DFT results

| formula | symmetry | theory | result | experimental value |
|---|---|---|---|---|
| Ca1 Cd2 Sb2 | P-3m1 | r2SCAN+rVV10 | net magnetic moment 0.00 μB per atom | - |
| BaTa3Nb5O14 | Pmc21 | r²SCAN | shear modulus 120 GPa; Young's modulus 299 GPa | - |
| (015)-oriented B2 Cr1 Mo1 surface | Amm2 | r²SCAN | surface energy 3.11 J/m² | - |
| (010)-oriented Ag3 Ga1 In8 surface | C2 | r²SCAN | surface energy 0.64 J/m² | - |
| Mg1 N2 Sc1 | R-3m | r²SCAN | largest atomic moment 0.34 μB; magnetisation 0.19 T; size of the spin polarisation at Fermi level 50 %; lead of parallel spins over the best other order 5 meV per magnetic atom | - |
| Hf1 Mo6 Nb5 | P-3m1 | GGA-PBEsol | net magnetic moment 0.00 μB per atom | - |
| La2SiP2O2 | Ibam | r²SCAN | shear modulus 33 GPa; Young's modulus 84 GPa | - |
| Cs1 Na1 Sb2 Sn2 | Pm | r2SCAN+rVV10 | net magnetic moment 0.00 μB per atom | - |
| ZrSiO4 | I41/amd | HSE | calculated least direct gap 6.77 eV; calculated band gap with spin-orbit coupling 6.49 eV; density 4.66 g/cm³; energy above competing phases -20 meV/atom | band gap 6.5 eV (body-centred tetragonal, approximate), density 4.56 g/cm³ (zircon) |
| phase III TlNO3 | - | r²SCAN | net magnetic moment 0.00 μB per atom | - |
| Ag2 Cr3 Hf4 O24 Si3 | Pnc2 | HSE | calculated least direct gap 2.76 eV | - |
| Ag4 Li1 | I4/m | r²SCAN | resistivity at 300 K of a square wire 8 nm wide in r2SCAN 17.3 μΩ cm | - |
| Ba1 Cs2 O8 W2 | R-3m | r²SCAN | shear modulus 13 GPa; Young's modulus 34 GPa | - |
| ZrPo3 | P21/m | r2SCAN+rVV10 | shear modulus 16 GPa; Young's modulus 43 GPa | - |
| SnTaS2 | R-3m | Meep, on r2SCAN | wire-grid extinction ratio at 248 nm 28.9 dB; wire-grid transmittance at 248 nm 46 % | - |
| Ni2 S6 Zr3 | R3c | HSE | calculated least direct gap 1.39 eV | - |